Calculated properties

amorphous Al₂O₃ with 7.2 OH/nm², MoF6 adsorbed on a full inhibitor layer of (dimethylamino)trimethylsilane (bound by SiMe3(NMe2) + H* → SiC3H9* + C2H7N; 2.7 per nm²), less one molecule per cell,, 1.11 nm² cell by optB88-vdW//r2SCAN+rVV10 (remark: not checked against measurements; one patch of a glass that a learned potential made; the slab has a lower form) -> adsorption energy for molecular (undissociated) adsorption, negative if favourable -0.96 eV
amorphous Si₃N₄ film surface with NH₂ and NH site densities of 4.3 and 4.3 nm⁻², respectively, tetrakis(dimethylamido)hafnium adsorbed on a full inhibitor layer of benzotriazole (bound by benzotriazole + NH2* → C6H4N3* + NH3; 3.4 per nm²), less one molecule per cell,, 1.16 nm² cell by r2SCAN+rVV10 (remark: not checked against measurements; one patch of a glass that a learned potential made; the slab has a lower form) -> adsorption energy for molecular (undissociated) adsorption, negative if favourable -1.05 eV